| Crystal | System | Functional | Remark | Result |
|---|---|---|---|---|
| cluster of 6 Ag atoms on Mo(110) precovered with 0.5 ML of O at threefold sites in a (2×1) pattern | lowest flat-lying form | r2SCAN+rVV10 | the flat form isn't level | r<sub>min</sub>(Ag-Ag) within the cluster 2.73 angstrom; shortest distance to a surface O atom 2.41 angstrom; net atomic charge summed over the cluster, Bader method -0.07 e; sum of the Hirshfeld spin moments of the cluster atoms 0.0 μB; cluster/support interaction energy with the isolated cluster kept at its adsorbed geometry (positive for attraction) 7.79 eV |
| Ag_2 cluster supported on a MoSe<sub>2</sub> monolayer | lowest flat-lying form | r2SCAN+rVV10 | - | r<sub>min</sub>(Ag-Ag) within the cluster 2.59 angstrom; shortest distance to a surface Se atom 2.78 angstrom; net atomic charge summed over the cluster, Bader method 0.20 e; sum of the Hirshfeld spin moments of the cluster atoms 0.0 μB; cluster/support interaction energy with the isolated cluster kept at its adsorbed geometry (positive for attraction) 0.97 eV |
| supported silver cluster of 2 atoms on uncovered CoSi<sub>2</sub>(111) (Si-Co-Si trilayer-terminated) | lowest flat-lying form | r2SCAN+rVV10 | - | r<sub>min</sub>(Ag-Ag) within the cluster 2.80 angstrom; shortest distance to a surface Si atom 2.53 angstrom; net atomic charge summed over the cluster, Bader method 0.10 e; sum of the Hirshfeld spin moments of the cluster atoms 0.0 μB; cluster/support interaction energy with the isolated cluster kept at its adsorbed geometry (positive for attraction) 4.68 eV |